Calculations on the reaction 3 Ir(CH2CHCH2)(CO)3(g) + 10 SiH3Cl(g) → Ir3Si5(s) + 3 CH3CHCH2(g) + 5 SiCl2(g) + 9 CO(g) + 27/2 H2(g) with CCSD(T) with measured sublimation enthalpies and rev-vdW-DF2's formation energy of the solid yield an enthalpy change of the reaction at 298 K of 3.38 eV.
Calculations on the reaction Ti(N(CH3)2)3Cp(g) + 2 SiH3CH3(g) → TiSi2(s) + 7/5 CpH(g) + 3 CH3NCH2(g) + 29/5 H2(g) with ωB97M-V with measured sublimation enthalpies and rev-vdW-DF2's formation energy of the solid (remark: this method missed its lab check) yield an enthalpy change of the reaction at 298 K of 4.67 eV.
Calculations on the reaction [Al(N(CH3)2)3]2(g) + 1/2 [RhCl3]2(g) → RhAl(s) + AlCl3(g) + 6 CH3NCH2(g) + 3 H2(g) with ωB97M(2) with measured sublimation enthalpies and rev-vdW-DF2's formation energy of the solid (remark: the same calculation in ωB97M-V missed its lab check) yield an enthalpy change of the reaction at 298 K of 2.96 eV.
Calculations on the reaction 6 Pt(CH2CHCH2)2(g) + 5 SiH3N(CH3)2(g) → Pt6Si5(s) + 12 CH3CHCH2(g) + 4 HN(CH3)2(g) + CH3NCH2(g) with ωB97M-V with measured sublimation enthalpies and rev-vdW-DF2's formation energy of the solid (remark: this method missed its lab check) yield an enthalpy change of the reaction at 298 K of -19.15 eV.
Calculations on the reaction Ru(MeCp)2(g) + 24 O3(g) → Ru(s) + 12 CO2(g) + 7 H2(g) + 24 O2(g) with ωB97M-V with measured sublimation enthalpies (remark: this method missed its lab check) yield an enthalpy change of the reaction at 298 K of -94.91 eV.
Calculations on the reaction 2 Ir(CH2CHCH2)(CO)3(g) + 9 AlH(CH3)2(g) → Ir2Al9(s) + 12 C2H2(g) + 6 CO(g) + 49/2 H2(g) with ωB97M(2) with measured sublimation enthalpies and rev-vdW-DF2's formation energy of the solid (remark: the same calculation in ωB97M-V missed its lab check) yield an enthalpy change of the reaction at 298 K of 26.63 eV.
Calculations on the reaction Nb(CH3)3Cl2(g) + Si3H8(g) → NbSi2(s) + SiCl2(g) + 5/2 H2(g) + 3 CH4(g) with ωB97M(2) with measured sublimation enthalpies and rev-vdW-DF2's formation energy of the solid (remark: the same calculation in ωB97M-V missed its lab check) yield an enthalpy change of the reaction at 298 K of -4.16 eV.
With ωB97M-V with measured sublimation enthalpies and rev-vdW-DF2's formation energy of the solid, we obtain for the reaction 2 Ni(Me-amd)2(g) + SiH4(g) → Ni2Si(s) + 2 HMe-amd(g) + 2 CH3NCCH2(g) + 2 CH2NH(g) + 2 H2(g) (HMe-amd: N,N'-dimethylacetamidine, Me-amd: N,N'-dimethylacetamidinate) (remark: this method missed its lab check) an enthalpy change of the reaction at 298 K of 0.62 eV.
Calculations on the reaction 2 Rh(C2H4)2Cp(g) + 9 AlH3(N(CH3)3)(g) → Rh2Al9(s) + 2 CpH(g) + 9 N(CH3)3(g) + 4 C2H4(g) + 25/2 H2(g) with ωB97M(2) with measured sublimation enthalpies and rev-vdW-DF2's formation energy of the solid (remark: the same calculation in ωB97M-V missed its lab check) yield an enthalpy change of the reaction at 298 K of -3.02 eV.
Calculations on the reaction 5 Rh(acac)(CO)2(g) + 3 SiHCl3(g) + 11/2 H2(g) → Rh5Si3(s) + 5 CH3CCH(g) + 5 CH2CO(g) + 10 CO(g) + 9 HCl(g) + 5 H2O(g) (acac: acetylacetonate) with CCSD(T) with measured sublimation enthalpies and rev-vdW-DF2's formation energy of the solid yield an enthalpy change of the reaction at 298 K of 16.88 eV.
Calculations on the reaction Co(CO)3(NO)(g) + SiHCl3(g) + 7/2 H2(g) → CoSi(s) + 3 CO(g) + 3 HCl(g) + NH3(g) + H2O(g) with ωB97M-V with measured sublimation enthalpies and rev-vdW-DF2's formation energy of the solid (remark: this method missed its lab check) yield an enthalpy change of the reaction at 298 K of -2.44 eV.
Calculations on the reaction Al(CH3)3(g) + CoCl2(g) → CoAl(s) + 1/2 C2H6(g) + 2 CH3Cl(g) with ωB97M-V with measured sublimation enthalpies and rev-vdW-DF2's formation energy of the solid (remark: this method missed its lab check) yield an enthalpy change of the reaction at 298 K of -1.69 eV.